| Crystal | Symmetry | Method | Result |
|---|---|---|---|
| Co4 Mn2 Mo1 P4 W1 | Pm | r²SCAN | D(E) averaged from about 0.4 eV below to about 0.4 eV above EF 0.475 states/eV per atom; spin polarization near the Fermi level -2.38 %; highest spin moment of any atom 3.238 μ_B |
| Li2 Mg1 | Cmcm | r²SCAN | D(E) averaged from about 0.4 eV below to about 0.4 eV above EF 0.453 states/eV per atom |